Simulation summary

compound; space group; system; theory; remark; result
Be5Te3Se2; I-4m2; Be_i; HSE; further charges may be stable; "(2+/1+) thermodynamic transition level above the valence band edge 1.35 eV; (2+/1+) thermodynamic transition level below the conduction band edge 1.31 eV; (1+/0) thermodynamic transition level above the valence band edge 2.01 eV; (1+/0) thermodynamic transition level below the conduction band edge 0.64 eV"
Sr2Si2Se5; P2_1/c; Sb_Se, 4e site (0.09, 0.08, 0.94); HSE; -; "(1+/0) thermodynamic transition level above the valence band edge 1.23 eV; (1+/0) thermodynamic transition level below the conduction band edge 1.62 eV; (0/1−) thermodynamic transition level above the valence band edge 1.24 eV; (0/1−) thermodynamic transition level below the conduction band edge 1.61 eV"
β-trisilicon tetranitride; -; Hf_Si–O_i center; PBE0; -; (0/2−) thermodynamic transition level above the valence band edge 2.72 eV
MoSeS (molybdenum sulfoselenide); P-3m1; Tm_Mo; r2SCAN+rVV10 with HSE06 band edges; "further charges may be stable; 4f levels left out"; "(0/1−) thermodynamic transition level above the valence band edge 0.25 eV; (0/1−) thermodynamic transition level below the conduction band edge 1.01 eV"
Ga4GeSb2Te; I-42m; Cr_Ga; r2SCAN+rVV10 with HSE06 band edges; -; "(0/1−) thermodynamic transition level above the valence band edge 0.45 eV; (0/1−) thermodynamic transition level below the conduction band edge 0.47 eV"
skutterudite cobalt triarsenide; -; Se_As; r2SCAN with HSE06 band edges; further charges may be stable; "(1+/0) thermodynamic transition level above the valence band edge 0.59 eV; (1+/0) thermodynamic transition level below the conduction band edge 0.02 eV"
3R beta-cuprous thiocyanate; -; F_S; DD-RSH-CAM; further charges may be stable; "(0/1−) thermodynamic transition level above the valence band edge 2.77 eV; (0/1−) thermodynamic transition level below the conduction band edge 1.93 eV"
barium silver tin selenide BaAg2SnSe4; I222; N_Se; HSE; -; "(0/1−) thermodynamic transition level above the valence band edge 0.03 eV; (0/1−) thermodynamic transition level below the conduction band edge 0.83 eV"
perovskite calcium metastannate; -; La_Ca; HSE; further charges may be stable; "(1+/0) thermodynamic transition level above the valence band edge 4.16 eV; (1+/0) thermodynamic transition level below the conduction band edge 0.02 eV"
bismuth gallium iridium sulfide BiGaIr2S6; P2_1/m; H_i; HSE; -; "(1+/1−) thermodynamic transition level above the valence band edge 1.09 eV; (1+/1−) thermodynamic transition level below the conduction band edge 0.56 eV"
Ruddlesden-Popper K3Zn2F7; -; O_F, 8g site at (0, 0.5, 0.09); r2SCAN with HSE06 band edges; -; "(1+/0) thermodynamic transition level above the valence band edge 1.17 eV; (1+/0) thermodynamic transition level below the conduction band edge 5.46 eV; (0/1−) thermodynamic transition level above the valence band edge 3.07 eV; (0/1−) thermodynamic transition level below the conduction band edge 3.55 eV"
Lu5GaS9; P-1; Mg on Lu's site, site 2i at 0.25 0.49 0.01; r2SCAN with HSE06 band edges; further charges may be stable; "(0/1−) thermodynamic transition level above the valence band edge 0.32 eV; (0/1−) thermodynamic transition level below the conduction band edge 2.44 eV"
ZnAlSbTe; R3m; V_Zn; HSE; further charges may be stable; "(1−/2−) thermodynamic transition level above the valence band edge 0.72 eV; (1−/2−) thermodynamic transition level below the conduction band edge 1.33 eV"
In2MoO4(TeO3)2; P2_1/c; N_O, 4e site (0.08, 0.05, 0.33); r2SCAN+rVV10 with HSE06 band edges; -; "(1+/0) thermodynamic transition level above the valence band edge 0.07 eV; (1+/0) thermodynamic transition level below the conduction band edge 3.85 eV; (0/1−) thermodynamic transition level above the valence band edge 1.50 eV; (0/1−) thermodynamic transition level below the conduction band edge 2.42 eV"
monoclinic zinc diphosphide; -; V_Zn, 4e site (0.08, 0.25, 0.39); HSE; further charges may be stable; "(1−/2−) thermodynamic transition level above the valence band edge 1.01 eV; (1−/2−) thermodynamic transition level below the conduction band edge 0.42 eV"
HfO2; Pca21; Y on Hf's site next to interstitial H; HSE; -; "(1+/0) thermodynamic transition level above the valence band edge 0.45 eV; (1+/0) thermodynamic transition level below the conduction band edge 5.64 eV; (0/2−) thermodynamic transition level above the valence band edge 4.08 eV; (0/2−) thermodynamic transition level below the conduction band edge 2.01 eV"